According to r2SCAN meta-GGA, Mo substituting for Al at the Σ5 (310)[001] symmetric tilt grain boundary in CsCl-type RuAl (substituting on the most open Al site, one solute atom per 0.84 nm²) (remark: not checked against measurements) has an energy of the segregated solute minus that of the solute on a substitutional site in bulk RuAl of 0.65 eV.